Simulation summary

[rev-vdW-DF2//r2SCAN+rVV10] clean TiN(100) surface, MoO2Cl2 adsorbed on a full inhibitor layer of ethanethiol (bound by EtSH → C2H5S* + ½ H2; 5.0 per nm²), less one molecule per cell,, 1.78 nm² cell (remark: not checked against measurements; its electronic state is in doubt; the inhibitors move aside, over an unknown barrier): molecular adsorption energy, E(surface + molecule) − E(surface) − E(molecule) = -2.45 eV
[ωB97M-V//r2SCAN+rVV10] amorphous SiO2 film surface with an areal OH density of 4.1/nm², bis(ethylcyclopentadienyl)ruthenium adsorbed on a full inhibitor layer of (diethylamino)trimethylsilane (bound by SiMe3(NEt2) + H* → SiC3H9* + C4H11N; 2.8 per nm²), 1.45 nm² cell (remark: not checked against measurements; one patch of a glass that a learned potential made; the slab has a lower form): molecular adsorption energy, E(surface + molecule) − E(surface) − E(molecule) = -0.75 eV
[r2SCAN+rVV10] clean W(110), (cyclopentadienyl)tris(dimethylamido)hafnium adsorbed on a full inhibitor layer of pyrrole (bound by pyrrole → C4H4N* + ½ H2; 4.7 per nm²), 1.48 nm² cell (remark: not checked against measurements): molecular adsorption energy, E(surface + molecule) − E(surface) − E(molecule) = -1.06 eV
[r2SCAN+rVV10] amorphous Si3N4 with surface densities of 4.3 NH2 and 4.3 NH per nm², MoCl5 adsorbed on a full inhibitor layer of benzoic acid (bound by PhCOOH + NH2* → C7H5O2* + NH3; 4.3 per nm²), less one molecule per cell,, 1.16 nm² cell (remark: not checked against measurements; one patch of a glass that a learned potential made; the slab has a lower form): molecular adsorption energy, E(surface + molecule) − E(surface) − E(molecule) = -0.68 eV
[r2SCAN+rVV10] bare Co(0001), bis(ethylcyclopentadienyl)ruthenium adsorbed on a full inhibitor layer of ethanol (bound by EtOH → C2H5O* + ½ H2; 5.4 per nm²), less one molecule per cell,, 1.47 nm² cell (remark: not checked against measurements; the reference layer relaxed to a lower form): molecular adsorption energy, E(surface + molecule) − E(surface) − E(molecule) = -0.60 eV
[optB88-vdW//r2SCAN+rVV10] amorphous Al2O3 film surface with an areal OH density of 7.2/nm², Mo(CO)6 adsorbed on a full inhibitor layer of pivalic acid (bound by tBuCOOH + OH* → C5H9O2* + H2O; 3.6 per nm²), less one molecule per cell,, 1.11 nm² cell (remark: not checked against measurements; one patch of a glass that a learned potential made; the slab has a lower form): molecular adsorption energy, E(surface + molecule) − E(surface) − E(molecule) = -0.70 eV
[rev-vdW-DF2//r2SCAN+rVV10] unpassivated, adsorbate-free p(2x2) Ge(100) with asymmetric surface dimers, GeH4 adsorbed, 1.28 nm² cell (remark: this method missed its lab check on desorption): molecular adsorption energy, E(surface + molecule) − E(surface) − E(molecule) = -0.29 eV
[optB88-vdW//r2SCAN+rVV10] clean Mo(110), RuO4 adsorbed, 1.12 nm² cell (remark: not checked against measurements): molecular adsorption energy, E(surface + molecule) − E(surface) − E(molecule) = -8.19 eV
[r2SCAN+rVV10] clean Cu(111), ethanol adsorbed, 0.88 nm² cell: molecular adsorption energy, E(surface + molecule) − E(surface) − E(molecule) = -0.65 eV
[HSE06-D3(BJ)//r2SCAN+rVV10] amorphous HfO2 film surface with an areal OH density of 6.7/nm², ZrCl4 adsorbed, 1.19 nm² cell (remark: not checked against measurements; includes a surface proton's move; one patch of a glass that a learned potential made): molecular adsorption energy, E(surface + molecule) − E(surface) − E(molecule) = -2.93 eV
[rev-vdW-DF2//r2SCAN+rVV10] bare Ru(0001), methoxo(methyl)bis(methylcyclopentadienyl)hafnium adsorbed on a full inhibitor layer of aniline (bound by aniline → C6H6N* + ½ H2; 1.9 per nm²), 1.57 nm² cell (remark: not checked against measurements): molecular adsorption energy, E(surface + molecule) − E(surface) − E(molecule) = -0.90 eV
[rev-vdW-DF2//r2SCAN+rVV10] Cu2O(100) slab with 5.6 bridge-bonded OH per nm² (native Cu oxide model), butylphosphonic acid adsorbed, 1.43 nm² cell (remark: not checked against measurements): molecular adsorption energy, E(surface + molecule) − E(surface) − E(molecule) = -1.38 eV